When a $\mathrm{Cu_{Si}}$ center in CsCl-type cobalt monosilicide (1 in 16) is calculated with DFT (PBEsol), the density of states within about 0.4 eV of the Fermi level is 0.622 states/eV per atom, the spin polarisation near the Fermi level is -28.51 %, the net spin moment of the cell is 8.775 μB and the largest spin moment on one atom is 0.599 μB. We ran TASK on Bi substituting for Sn in SnGeTe3 (Ima2) (1 in 6) and found that its density of states within about 0.4 eV of the Fermi level is 0.316 states/eV per atom. We ran DFT (r2SCAN) on Pd substituting for Cu (next to 8 Cu and 4 Pt) in Pt2AuCu5 (I4/mmm) (1 in 20) and found that its density of states within about 0.4 eV of the Fermi level is 0.423 states/eV per atom. We ran AM05 on a neutral Bi vacancy in PtAuBi2 (R-3m) (28-atom cell) and found that its density of states within about 0.4 eV of the Fermi level is 0.496 states/eV per atom. When a neutral Al-on-Nb antisite in Nb2V3Al (R-3m) (24-atom cell) is calculated with r2SCAN+rVV10, the density of states within about 0.4 eV of the Fermi level is 0.966 states/eV per atom. We ran DFT (r2SCAN) on In2ZnN (Cmcm) and found that its density of states within about 0.4 eV of the Fermi level is 0.222 states/eV per atom. We ran r2SCAN+D3(BJ) on MgLa2Zn3 (P4/mmm) and found that its density of states within about 0.4 eV of the Fermi level is 0.695 states/eV per atom. When a $\mathrm{Vac_{Nb}}^{0}$ center (site 1 of 2) in tin zirconium niobium sulfide SnZrNb$_{2}$S$_{8}$ (P3m1) (48-atom cell) is calculated with HSE06+D3(BJ), the density of states within about 0.4 eV of the Fermi level is 0.233 states/eV per atom.